Computed values

* free-standing wurtzite (P6_3mc) ZnO(101̄0) slab with 6 cation layers, (2×1) surface supercell, unpassivated, 1 In_Zn + 1 N_O per 34 Å², dopants in the top cation layer: r²SCAN+rVV10 (remark: not checked against measurements) average effective coordination number of In 3.9, avg. bond length (In) 2.067 angstrom, mean QTAIM charge of In 1.74 e, average cation coordination of N 4, avg. bond length (N) 1.950 angstrom, mean QTAIM charge of N -1.50 e